O diffusion in bulk Cu was studied in RPBE (remark: the same calculation in r2SCAN missed its lab check), where its migration barrier of the interstitial O equals 0.47 eV.